Simulation summary

Crystal, Space group, System, Functional, Work function Φ [eV]
(010) Rh2B surface, No. 62, 3.8 Å film, r2SCAN, 4.73